gaseous TeMe(NiPr2), name: (diisopropylamido)(methyl)tellurium by ωB97M-V//ωB97X-D3(BJ) -> Te-centred 5p character of the orbital holding the additional electron in the fragmented anion 95 %, rms radius of the added electron's orbital after fragmentation of the anion 1.8 Å